Simulation summary

compound; functional; minimum adatom–Ru distance in the ground-state adsorption geometry [Å]; vertical distance above the outermost atom of the clean surface, at the minimum-energy site [Å]; Bader charge at the most stable site [e]; abs(ms) of the adatom from Hirshfeld partitioning, lowest-energy adsorption site [Bohr magnetons]; energy in the hcp hollow less that in the fcc hollow [eV]
single Rh adatom on the Ru(0001) surface; r2SCAN+rVV10; 2.43; 1.79; -0.18; 0.00; -0.359